We ran TASK on near-interfacial V_O defect with one F atom added, a-Al$_{2}$O$_{3}$ on a-SiO$_{2}$ (1.7 Å into the amorphous SiO2 from interface 1) (remark: one site in one model; includes a wider rearrangement of the stack; the same calculation in HSE06 missed its lab check) and found that its +1/-1 CTL referenced to the VBM of amorphous Al$_{2}$O$_{3}$ is 4.21 eV.